DFT results

With rev-vdW-DF2//r2SCAN+rVV10, we obtain for the etch step (*O)2SiF2 + HF(g) + NH3(g) → (*O)SiF3 + *OH + NH3(g) (HF breaking the Si-O back bond, with NH3 as the proton's relay; once the site has reacted with 1 HF) on amorphous SiO2 with 1.4 free OH per nm² (at the Si that starts bonded to F at 1.58, F at 1.58, O at 1.59 and O at 1.60 Å, whose 1.60 Å bond breaks, 1.45 nm² cell) (remark: not checked against measurements; a better way to the gas may need less; one patch of a glass that a learned potential made; one site of one small amorphous model; the surface is metastable, as it has a lower form) a desorption energy of the gas-phase product of 0.69 eV.